Calculated properties

a freestanding (100)-oriented antipolar Pbca ZrO₂ thin film with a thickness of 6 cation layers (indexed with a = 10.1 Å, b = 5.3 Å, c = 5.1 Å, 1 × (O → 2 Cl) per 27 Å² surface cell on each side) was studied in r²SCAN on r²SCAN+rVV10 geometries (remark: not checked against measurements; the bare film is only metastable), where its reaction energy relative to the bare film per O replaced by 2 Cl, consuming HCl and releasing H₂O (negative if favorable) equals -1.446 eV.

Within LDA on r²SCAN+rVV10 geometries, a free-standing (110) film of 8 cation layers cut from tetragonal (P42/nmc) HfO2 (indexed on a 3.6 × 3.6 × 5.2 Å cell, with 2 H2O taken up on each face per 26 Å² cell) (remark: the same calculation in r2SCAN+rVV10 missed its lab check; the bare film is only metastable; it may have no barrier to the lower form; only metastable) is found to have an average adsorption energy E_ads per H₂O molecule, referenced to the clean slab (negative if favourable) of -2.286 eV.

a free-standing (110) film of 6 cation layers cut from tetragonal (P42/nmc) Hf0.5Zr0.5O2 (indexed on a 3.6 × 3.6 × 5.2 Å cell, Hf and Zr in alternate planes, with 2 × (O replaced by NH) on each face per 26 Å² cell) was studied in LDA on r²SCAN+rVV10 geometries (remark: not checked against measurements; the bare film is only metastable; it may have no barrier to the lower form; only metastable), where its substitution energy relative to the clean slab, per O replaced by NH, with NH₃ as reactant and H₂O as by-product (negative if exothermic) equals 0.744 eV.